DFT results

Q: What does DFT-HSE06 give for the rhombohedral Mg2Cd3S3Se2(11-20) surface [R3m] (8.3 Å film)?
A: The surface energy γ is 0.40 J/m².

Q: What does SevenNet-0 (machine-learned potential) give for the rhombohedral Ba2Pd6GeAs(11-20) surface [R-3m] (10.0 Å film)?
A: The surface energy γ is 0.82 J/m².

Task: estimate the DFT (LDA) result for the (110) surface of ZrPd2In [P4/mmm] (9.6 Å film) (remark: doubtful: it includes the strain energy of another functional's geometry).
Answer: surface energy γ 1.26 J/m²

Task: estimate the PET-OMat-S (machine-learned potential) result for the orthorhombic iron tetraboride(0 0 1) surface (7.5 Å film).
Answer: surface energy γ 2.53 J/m²

Q: What does DFT (LDA) give for the tetragonal Sc4SbTe3(1 0 0) surface [I4/mmm] (8.7 Å film) (remark: doubtful: it includes the strain energy of another functional's geometry)?
A: The surface energy γ is 0.59 J/m².

Q: What does DFT-r2SCAN give for the monoclinic ZrTiTe3(0 1 0) surface [P2_1/m] (5.7 Å film)?
A: The surface energy γ is 0.59 J/m².

Q: What does DFT-HSE06 give for the (100) surface of RhGa3 [P42/mnm] (6.5 Å film) (remark: doubtful: it includes the strain energy of another functional's geometry)?
A: The surface energy γ is 1.56 J/m².

Q: What does MACE-MPA-0 (machine-learned potential) give for the orthorhombic IrIn2BiO8(0 1 0) surface [Cmmm] (10.4 Å film) (remark: not the ground state)?
A: The surface energy γ is 0.36 J/m².

Q: What does DFT (LDA) give for the monoclinic Sc4N2Se3(0 1 0) surface [C2/m] (3.7 Å film) (remark: doubtful: it includes the strain energy of another functional's geometry)?
A: The surface energy γ is 0.93 J/m².

Q: What does MS-B86bl give for the (100) surface of Y3BiTe2 [C2/m] (12.3 Å film) (remark: doubtful: it includes the strain energy of another functional's geometry)?
A: The surface energy γ is 0.31 J/m².

Q: What does DFT-HSE06 give for the rhombohedral BaPdAg2In4(10-10) surface [R-3m] (5.4 Å film) (remark: doubtful: it includes the strain energy of another functional's geometry)?
A: The surface energy γ is 0.66 J/m².

Q: What does DFT (LDA) give for the trigonal Mg6Rh2Pd(10-10) surface [P-3m1] (7.8 Å film) (remark: doubtful: it includes the strain energy of another functional's geometry)?
A: The surface energy γ is 1.46 J/m².

Q: What does r2SCAN+SOC give for the hexagonal Ti2InN(10-10) surface [P6_3/mmc] (5.3 Å film) (remark: doubtful: it includes the strain energy of another functional's geometry)?
A: The surface energy γ is 2.10 J/m².

Task: estimate the MACE-MPA-0 (machine-learned potential) result for the tetragonal Mo2RhNi(1 0 0) surface [I4/mmm] (3.7 Å film).
Answer: surface energy γ 2.38 J/m²

Q: What does DFT-PBEsol give for the monoclinic Mn5Fe2(1 0 0) surface [C2/c] (10.7 Å film) (remark: doubtful)?
A: The surface energy γ is 3.44 J/m².

Q: What does DFT-PBEsol give for the monoclinic IrPTe(0 0 1) surface [P2_1/c] (12.1 Å film)?
A: The surface energy γ is 1.14 J/m².

Q: What does PET-MAD-S 1.6+D3(BJ) (machine-learned potential) give for the trigonal Be3ZnCd2Se3Te3(10-10) surface [P31m] (12.2 Å film)?
A: The surface energy γ is 0.46 J/m².

Q: What does HSE12 give for the tetragonal Ti2NbCN2(1 1 0) surface [I4/mmm] (8.6 Å film) (remark: doubtful: it includes the strain energy of another functional's geometry)?
A: The surface energy γ is 1.45 J/m².

Q: What does MEAM (force field) give for the tetragonal AgCu9(1 1 0) surface [P4/mmm] (5.5 Å film)?
A: The surface energy γ is 1.24 J/m².

Q: What does PET-OMat-S (machine-learned potential) give for the tetragonal TaW4Ir5(1 1 0) surface [P4/mmm] (7.8 Å film)?
A: The surface energy γ is 3.17 J/m².

Q: What does DFT-PBEsol give for the (101) surface of SrNi4Ga2 [I4/mcm] (10.5 Å film)?
A: The surface energy γ is 1.40 J/m².

Task: estimate the DFT-HSE06 result for the rhombohedral MgPd4Sn2(0001) surface [R-3m] (14.5 Å film) (remark: doubtful: it includes the strain energy of another functional's geometry).
Answer: surface energy γ 0.62 J/m²

Q: What does AM05 give for the tetragonal TaCu(1 0 0) surface [P4/nmm] (11.1 Å film) (remark: doubtful: it includes the strain energy of another functional's geometry)?
A: The surface energy γ is 2.81 J/m².

Task: estimate the DFT-r2SCAN result for the (010) surface of La3In2Ga2 [C2/m] (6.2 Å film).
Answer: surface energy γ 0.97 J/m²

Q: What does DFT-PBEsol give for the tetragonal MgSc3Fe2(1 1 0) surface [P4/mmm] (8.8 Å film)?
A: The surface energy γ is 1.61 J/m².

Q: What does r2SCAN+rVV10 give for the triclinic LiC2HO2(0 1 0) surface [P-1] (9.4 Å film) (remark: doubtful: it includes the strain energy of another functional's geometry)?
A: The surface energy γ is 0.42 J/m².

Task: estimate the DFT (LDA) result for the tetragonal LaSnSe(1 0 0) surface [P4/nmm] (8.4 Å film) (remark: doubtful: it includes the strain energy of another functional's geometry).
Answer: surface energy γ 0.94 J/m²

Task: estimate the DFT-HSE06 result for the tetragonal Ir2PdSi2(1 0 0) surface [P4/mbm] (7.0 Å film) (remark: doubtful: it includes the strain energy of another functional's geometry).
Answer: surface energy γ 2.26 J/m²

Q: What does PBEsol+SOC give for the tetragonal Ti4CrPd3(1 1 0) surface [P4/mmm] (4.1 Å film)?
A: The surface energy γ is 2.08 J/m².

Q: What does PET-OMat-S (machine-learned potential) give for the monoclinic Sr3Cu4Al2(1 1 0) surface [C2/m] (8.0 Å film)?
A: The surface energy γ is 0.80 J/m².

Task: estimate the DFT-HSE06 result for the tetragonal CaPb(1 1 0) surface [P4/mmm] (12.6 Å film) (remark: doubtful: it includes the strain energy of another functional's geometry).
Answer: surface energy γ 0.52 J/m²

Task: estimate the DFT-HSE06 result for the (001) surface of Ba2CaS3 [Immm] (13.0 Å film).
Answer: surface energy γ 0.64 J/m²